DFT results

Y2Sc2AlN5(100) surface (No. 12), 14.1 Å film
functional: DFT-r2SCAN
surface energy: 3.01 J/m²